DFT results

diffusion of the Si vacancy along the coincidence interface of Si-terminated CoSi2(111) with N-terminated WC-type TaN(0001), matched at 7:12 surface cells, rotated by 10.9°, TaN strained by -2.2% and -2.2% by GGA-PBEsol (remark: the same calculation in r2SCAN missed its lab check; an idealized interface; a lower structure may exist; the clean interface may be only metastable) => migration barrier (along [-101]) 2.49 eV, migration barrier (along [1-21]) 2.49 eV, migration barrier in the easiest direction minus the bulk's 0.76 eV, migration barrier in the easiest direction minus the bulk's, plus the segregation energy -0.92 eV
nickel self-interstitial diffusing along the symmetrical Σ3 (111)[1-10] tilt boundary in CsCl-structured NiAl by r²SCAN (remark: not checked against measurements) => migration barrier (along [1-10]) 1.99 eV, migration barrier (along [11-2]) 1.99 eV, migration barrier in the easiest direction minus the bulk's 1.77 eV, migration barrier in the easiest direction minus the bulk's, plus the segregation energy -1.90 eV
trigonal Ta2N in P-31m, No. 162, tin interstitial migration by optB86b-vdW on r²SCAN geometries (remark: not checked against measurements) => migration barrier (within the (001) plane) 1.34 eV, migration barrier (in all three dimensions) 2.81 eV, solution energy at the highest saddle (against bulk Sn) 10.18 eV
orthorhombic HfO2 in Pca21, No. 29, titanium interstitial migration, path: the lowest for long-range travel along one line, charge +4 by r²SCAN (remark: not checked against measurements) => migration barrier 2.63 eV, migration volume (positive if pressure raises the barrier) -3.6 Å³, slope of the migration barrier with tensile biaxial strain in the (001) plane 110 meV/%, slope of the migration barrier with tensile strain under uniaxial stress along [100] 71 meV/%